Calculated properties

Formula  Symmetry  System  Theory  Specific surface energy [J/m²]
Ca4Mg3H14  P-62m, hexagonal  (11-22) surface plane  DFT-r2SCAN  0.69